PdSr2 (space group I4/mcm, #140), (100) slab, 14.9 Å thick film; HISS (remark: doubtful: it includes the strain energy of another functional's geometry); surface energy per unit area: 0.30 J m⁻²